DFT results

| compound | space group | theory | stiffness matrix element C33 [GPa] | stiffness matrix element C44 [GPa] | isotropic Poisson ratio (VRH) | polycrystalline P-wave velocity [km/s] | transverse sound velocity vt of the polycrystalline aggregate [km/s] | Debye temperature (elastic) [K] |
|---|---|---|---|---|---|---|---|---|
| CFe2Ga2Y | P4/mmm | DFT-PBEsol | 253.2 | 106.7 | 0.223 | 6.632 | 3.960 | 552.3 |